compound; symmetry; system; method; substitution energy E_sub [eV]
stannite-type Cu2HgGeS4; -; substitutional selenium on the sulfur site, 1 in 16; DFT (r2SCAN); 0.25
Ba4Sn3O10; I4/mmm; Ta substituting for Sn (site 2 of 2), 1 in 6; DFT (PBEsol); -3.79
RbCl2F; Cm; O substituting for F, 1 in 9; SevenNet-0 (machine-learned potential); 1.83
CdGa2SnO6; C2/c; substitutional bismuth on the tin site, 1 in 4; DFT (r2SCAN); 2.77